Crystal, Space group, Case, Method, Remark, Result
Zr4CoNiPt2, Pm, -, HSE, -, average volume per atom 17.7 Å³ per atom
Ni3Fe2Mn, "P4/nmm, tetragonal", "(100)-oriented surface, 3.5 Å film", HSE, -, average DOS within approximately ±0.2 eV of the Fermi level 0.206 states/eV per atom; maximum local spin moment 4.289 μB
RuWNbTa, "F-43m, cubic", "(110)-oriented surface, 4.5 Å film", r2SCAN+SOC, doubtful: it includes the strain energy of another functional's geometry, surface energy per unit area 2.81 J/m2
Ga2Al2PAs3, Fmm2, "neutral As interstitial, 40-atom cell, from the pure elements", GGA-PBEsol, -, formation enthalpy 3.34 eV
AlCo3WTi2Ge2, "Pm, monoclinic", -, HSE, doubtful: it includes the strain energy of another functional's geometry, heat of formation -0.22 eV per atom
In2Al2PAs3, Cmm2, -, GW (G0W0@r2SCAN), -, calculated band gap 1.82 eV
BaSrBiSbO6, R3, "Ge substituting for Bi, 1 in 4", r²SCAN, -, net spin magnetisation per cell 1 μB; maximum local spin moment 0.204 μB
GaAlAgPd6, "Fmm2, orthorhombic", -, SCAN+rVV10, -, average DOS within approximately ±0.4 eV of the Fermi level 0.350 states/eV per atom; mixing energy relative to Pd6AgAl2 and Pd6AgGa2 in the Fmmm structure 1.207 meV/atom
CuAu I, -, "Ge on the Au site, 1 in 16", LDA, doubtful: it includes the strain energy of another functional's geometry, energy of substitution 0.00 eV
Bi2Mg4N, "I4/mmm, tetragonal", -, PET-OMat-S (machine-learned potential), -, shear modulus (VRH average) 24.20 GPa; aggregate Young's modulus Y (VRH) 63.74 GPa; elastic stiffness c11 84.57 GPa; elastic stiffness c12 48.93 GPa; elastic stiffness c13 41.07 GPa; elastic stiffness c33 90.72 GPa
SnPd4Mg5, "P4/mmm, tetragonal", "(110)-oriented surface, 4.4 Å film", r²SCAN, -, surface energy per unit area 1.02 J/m2
HgCd4SeTe4, "P1, triclinic", -, PET-MAD-S 1.6 (machine-learned potential), -, heat of formation -0.53 eV per atom
Ag2GeTe3, "Cc, monoclinic", "(010)-oriented surface, 6.7 Å film", SevenNet-0 (machine-learned potential), -, surface energy per unit area 0.21 J/m2
Cd3ZnSe3Te, Cm, -, r²SCAN, -, harmonic average of the effective mass of holes over crystal directions 0.276 m0
MoBi2O6, "P42/mnm, tetragonal", "Sn on the Bi site, 12.5% Sn", GGA-PBEsol, "doubtful: the moment doesn't fit the electron count, so bands are partly filled on this k-mesh", net spin magnetisation per cell 0.555 μB; maximum local spin moment 0.119 μB
ZrBa2Li2S5, "C2/m, monoclinic", "(010)-oriented surface, 4.0 Å film", r2SCAN+rVV10, -, VBM depth below vacuum 5.52 eV